First-principles data

[r2SCAN+SOC] Hf4NbC5 (C2/m), neutral C vacancy (site 1 of 3), 30-atom cell: near-Fermi-level density of states (DOS, window half-width ≈ 0.4 eV) = 0.214 states/eV per atom
[r2SCAN meta-GGA] inverse Heusler Mn2CoAl (No. 216), Al-site Na (Na_Al), 1/8 substitution: net μ_spin per cell = 62 μB, largest atomic spin magnetic moment = 3.678 μB
[GGA-PBEsol] monoclinic Si7C (No. 8), C-site B (B_C) (site 1 of 2), 16.7% B doping: near-Fermi-level density of states (DOS, window half-width ≈ 0.4 eV) = 0.103 states/eV per atom
[r2SCAN meta-GGA] tetragonal Ag3Sn (No. 139): near-Fermi-level density of states (DOS, window half-width ≈ 0.4 eV) = 0.272 states/eV per atom
[GGA-PBEsol] monoclinic Na2AcBiSe4 (No. 10), neutral Na-on-Bi antisite (Na_Bi), 32-atom simulation cell: computed width of the largest electronic gap close to E_F = 1.583 eV, computed E_gap (HOMO-LUMO) = 0.000 eV
[HSE06 hybrid DFT] tetragonal Ca4ZnO5 (100) (No. 79), 11.0 Å thick film: VBM depth below vacuum = 4.89 eV
[HSE06 hybrid DFT] tetragonal SrCa4Mg (101) (No. 123), 11.6 Å thick film (remark: doubtful: it includes the strain energy of another functional's geometry): surface energy γ = 0.54 J m⁻²
[SevenNet-l3i5 (machine-learned potential)] In4GaAs3Sb2 (Cm), neutral Sb vacancy (next to 1 Ga and 3 In), 30-atom cell, from the pure elements: formation energy = 1.40 eV
[BEEF-vdW] TlSe-type InGaTe2, Ga-site Be (Be_Ga), 1/8 substitution (remark: doubtful: it includes the strain energy of another functional's geometry): energy of substitution = 0.78 eV
[HSE06 hybrid DFT] trigonal KLiMnCl6 (11-20) (No. 149), 12.5 Å thick film: average nearest-neighbor distance = 2.338 angstrom, film thickness measured between the outermost atomic centers = 12.64 angstrom, smallest interatomic separation = 2.139 angstrom
[EV93] trigonal WMo3S6Te2 (No. 156), Mo-site Fe (Fe_Mo) (site 1 of 3), 1/9 substitution: net μ_spin per cell = 2.013 μB, largest atomic spin magnetic moment = 1.454 μB
[r2SCAN+SOC] Zn2In3 (P4/mbm), (101) surface, 12.6 Å film: WF = 4.08 eV
[vdW-DF2] hexagonal Ru3Rh (No. 194), Ru-site Mn (Mn_Ru), 1/18 substitution: near-Fermi-level density of states (DOS, window half-width ≈ 0.4 eV) = 0.977 states/eV per atom, spin polarization near E_F = 3.45 %, net μ_spin per cell = 1.938 μB, largest atomic spin magnetic moment = 2.659 μB
[r2SCAN meta-GGA] orthorhombic indium(II) sulfide, In-site Mg (Mg_In), 1/16 substitution (remark: doubtful: it relaxed to a cell whose proportions differ from the given one's by over 8%): energy of substitution = 0.06 eV
[r2SCAN meta-GGA] trigonal Hf3Zr3IrSb2 (No. 157), Zr-site Mn (Mn_Zr), 1/9 substitution: cell length a = 7.786 angstrom, unit-cell parameter c = 3.658 angstrom, mean dopant–neighbour distance over the 13 closest atoms = 3.225 angstrom, ΔV/V (per-atom volumes) = -0.410 %
[r2SCAN meta-GGA] tetragonal FePt2 (001) (No. 139), 17.0 Å thick film: WF = 5.07 eV
[optPBE-vdW] trigonal SrCa2Te3 (No. 164): computed width of the largest electronic gap close to E_F = 1.665 eV, computed E_gap (HOMO-LUMO) = 1.665 eV
[v2-sregTM] orthorhombic AuAl (100) (No. 62), 12.4 Å thick film: computed bandgap energy = 0.00 eV; vs observed: bulk AuAl (monoclinic B31, P21/m): band gap = 0 eV (metallic, no gap)
[PET-OMat-S (machine-learned potential)] Zr2NiZn3 (P63/mmc) (remark: without LO-TO splitting): maximum zone-center phonon frequency (no LO-TO splitting) = 277 1/cm
[r2SCAN meta-GGA] tetragonal Ca5Sn2Sb (No. 140): near-Fermi-level density of states (DOS, window half-width ≈ 0.4 eV) = 0.286 states/eV per atom
[HSE06 hybrid DFT] In4P2AsSb (P3m1), Zn substituting for In (next to 3 P and 1 Sb), 1 in 16 (remark: doubtful): net μ_spin per cell = 0.000 μB, largest atomic spin magnetic moment = 0.000 μB
[r2SCAN+rVV10] monoclinic W3ReSSe7 (No. 6), Se-site N (N_Se) (site 5 of 7), 7.14% N doping (remark: doubtful): net μ_spin per cell = 0.376 μB
[GGA-PBEsol] tetragonal Ti4RhCo (No. 123), neutral Co-on-Ti antisite (Co_Ti) (next to 4 Co, 1 Rh and 9 Ti), 24-atom simulation cell: near-Fermi-level density of states (DOS, window half-width ≈ 0.4 eV) = 0.971 states/eV per atom, spin polarization near E_F = 1.94 %, largest atomic spin magnetic moment = 0.630 μB
[AM05] rhombohedral CsO3Cl (11-20) (No. 160), 9.5 Å thick film: CBM depth below vacuum = 1.25 eV
[GGA-PBEsol] tetragonal Pt5Cu (110) (No. 123), 5.8 Å thick film: surface energy γ = 2.24 J m⁻²
[GGA-PBEsol] MoNi2 (Cmcm), (001) surface, 10.4 Å film: near-Fermi-level density of states (DOS, window half-width ≈ 0.2 eV) = 0.784 states/eV per atom
[r2SCAN meta-GGA] hexagonal Y2Ni3Cu (No. 194): near-Fermi-level density of states (DOS, window half-width ≈ 0.4 eV) = 0.570 states/eV per atom
[HSE06 hybrid DFT] hexagonal Sc6NiGa2 (No. 189), neutral Sc vacancy (V_Sc) (13-fold site), 27-atom cell, chemical potentials of the pure elements (remark: doubtful: it includes the strain energy of another functional's geometry): formation energy = 2.45 eV
[MACE-MPA-0 (machine-learned potential)] rhombohedral TiTa2NbMo4 (11-20) (No. 166), 9.0 Å thick film: surface energy γ = 2.55 J m⁻²
[r2SCAN+D4] orthorhombic MgCd3Te4 (No. 38), Cd-site Bi (Bi_Cd) (site 1 of 2), 8.33% Bi doping: computed width of the largest electronic gap close to E_F = 0.954 eV, computed E_gap (HOMO-LUMO) = 0.242 eV
[HSE06 hybrid DFT] tetragonal HfZr2Zn3 (101) (No. 123), 12.4 Å thick film: near-Fermi-level density of states (DOS, window half-width ≈ 0.2 eV) = 0.574 states/eV per atom
[r2SCAN+D3(BJ)] orthorhombic TiVO4 (No. 20): near-Fermi-level density of states (DOS, window half-width ≈ 0.4 eV) = 0.207 states/eV per atom, spin polarization near E_F = 99.47 %, largest atomic spin magnetic moment = 0.878 μB